Simulation summary

r²SCAN+U predicts that Sr4NiTaO8 [Cmmm] has a m_e* (DOS) of 1.5 m_0, a N_C (300 K) of 4.7e+19 cm⁻³, an energy of the next same-spin conduction band above the lowest conduction band of 3.40 eV, an energy of the opposite-spin conduction band minimum above the CBM of 1.92 eV, a hole effective mass of 0.73 m_0 and a valence-band density-of-states effective mass of 2.0 m_0. r2SCAN meta-GGA predicts that ReAlSi [P4/nmm] has a m_e* (DOS) of 1.6 m_0, a N_C (300 K) of 5.3e+19 cm⁻³, a splitting between the lowest and second-lowest conduction bands of 1.41 eV, a hole effective mass of 0.38 m_0, a valence-band density-of-states effective mass of 0.97 m_0 and an effective density of states in the valence band at 300 K of 2.4e+19 cm⁻³. r²SCAN+rVV10 gives Sr2HgAs2 [Cmc21] a m_e* (DOS) of 0.11 m_0, a N_C (300 K) of 8.9e+17 cm⁻³, a splitting between the lowest and second-lowest conduction bands of 0.73 eV, a hole effective mass of 0.34 m_0, a valence-band density-of-states effective mass of 0.45 m_0 and an effective density of states in the valence band at 300 K of 7.7e+18 cm⁻³. r²SCAN+U gives FeTiO3 [Cmcm] a m_e* (DOS) of 2.9 m_0, a N_C (300 K) of 1.3e+20 cm⁻³, an energy of the next same-spin conduction band above the lowest conduction band of 0.03 eV, a hole effective mass of 25 m_0, a valence-band density-of-states effective mass of 22 m_0 and an effective density of states in the valence band at 300 K of 2.5e+21 cm⁻³. r²SCAN+rVV10 predicts that C4H21NO6 [P21/m] has a m_e* (DOS) of 0.88 m_0, a N_C (300 K) of 2.1e+19 cm⁻³, a splitting between the lowest and second-lowest conduction bands of 1.26 eV, a hole effective mass of 7.5 m_0, a valence-band density-of-states effective mass of 7.1 m_0 and an effective density of states in the valence band at 300 K of 4.8e+20 cm⁻³. r²SCAN+U gives FeOF [P42/m] a m_e* (DOS) of 26 m_0, a N_C (300 K) of 3.4e+21 cm⁻³, an energy of the next same-spin conduction band above the lowest conduction band of 0.00 eV, a hole effective mass of 3.5 m_0, a valence-band density-of-states effective mass of 7.6 m_0 and an effective density of states in the valence band at 300 K of 5.3e+20 cm⁻³. r2SCAN meta-GGA predicts that Ba5Ir2O10 [C2221] has a m_e* (DOS) of 7.7 m_0, a N_C (300 K) of 5.3e+20 cm⁻³, an energy of the next same-spin conduction band above the lowest conduction band of 0.00 eV, a hole effective mass of 15 m_0, a valence-band density-of-states effective mass of 13 m_0 and an effective density of states in the valence band at 300 K of 1.1e+21 cm⁻³. r²SCAN+rVV10 predicts that Rb2SeCl6 [Fm-3m] has a m_e* (DOS) of 1.4 m_0, a N_C (300 K) of 4e+19 cm⁻³, a splitting between the lowest and second-lowest conduction bands of 1.00 eV, a hole effective mass of 2.3 m_0, a valence-band density-of-states effective mass of 8.9 m_0 and an effective density of states in the valence band at 300 K of 6.7e+20 cm⁻³. r²SCAN+rVV10 predicts that C20H14OS [P21/m] has a m_e* (DOS) of 7.4 m_0, a N_C (300 K) of 5.1e+20 cm⁻³, a splitting between the lowest and second-lowest conduction bands of 0.08 eV, a hole effective mass of 3.7 m_0, a valence-band density-of-states effective mass of 3.1 m_0 and an effective density of states in the valence band at 300 K of 1.3e+20 cm⁻³. r²SCAN+rVV10 predicts that C8H12HgN2S2 [C2/c] has a m_e* (DOS) of 1.4 m_0, a N_C (300 K) of 4.2e+19 cm⁻³, a splitting between the lowest and second-lowest conduction bands of 0.87 eV, a hole effective mass of 1.3 m_0, a valence-band density-of-states effective mass of 4.1 m_0 and an effective density of states in the valence band at 300 K of 2.1e+20 cm⁻³. r²SCAN+rVV10 predicts that CsGeClF2 [P21/m] has a m_e* (DOS) of 3.4 m_0, a N_C (300 K) of 1.6e+20 cm⁻³, a splitting between the lowest and second-lowest conduction bands of 0.38 eV, a hole effective mass of 1.1 m_0, a valence-band density-of-states effective mass of 3.7 m_0 and an effective density of states in the valence band at 300 K of 1.8e+20 cm⁻³. r²SCAN+rVV10 gives Na3Pu2SbTe6 [C2/m] a m_e* (DOS) of 6.4 m_0, a N_C (300 K) of 4.1e+20 cm⁻³, an energy of the next same-spin conduction band above the lowest conduction band of 0.00 eV, an energy of the opposite-spin conduction band minimum above the CBM of 0.00 eV, a hole effective mass of 34 m_0 and a valence-band density-of-states effective mass of 13 m_0. r²SCAN+rVV10 predicts that C2H3N3OS [P-1] has a m_e* (DOS) of 5.4 m_0, a N_C (300 K) of 3.2e+20 cm⁻³, a splitting between the lowest and second-lowest conduction bands of 0.04 eV, a hole effective mass of 18 m_0, a valence-band density-of-states effective mass of 11 m_0 and an effective density of states in the valence band at 300 K of 9.7e+20 cm⁻³. r2SCAN meta-GGA gives Rb2Sn(IO3)6 [R-3] a m_e* (DOS) of 1.1 m_0, a N_C (300 K) of 2.9e+19 cm⁻³, a splitting between the lowest and second-lowest conduction bands of 0.26 eV, a hole effective mass of 9.4 m_0, a valence-band density-of-states effective mass of 13 m_0 and an effective density of states in the valence band at 300 K of 1.2e+21 cm⁻³. r2SCAN meta-GGA gives Mg3ZrTi2N6 [C2/m] a m_e* (DOS) of 0.90 m_0, a N_C (300 K) of 2.1e+19 cm⁻³, a splitting between the lowest and second-lowest conduction bands of 0.87 eV, a hole effective mass of 0.58 m_0, a valence-band density-of-states effective mass of 1.1 m_0 and an effective density of states in the valence band at 300 K of 2.9e+19 cm⁻³. r²SCAN+rVV10 predicts that Tl2InSbBr6 [R3] has a m_e* (DOS) of 4.6 m_0, a N_C (300 K) of 2.4e+20 cm⁻³, a splitting between the lowest and second-lowest conduction bands of 0.15 eV, a hole effective mass of 0.76 m_0, a valence-band density-of-states effective mass of 0.71 m_0 and an effective density of states in the valence band at 300 K of 1.5e+19 cm⁻³.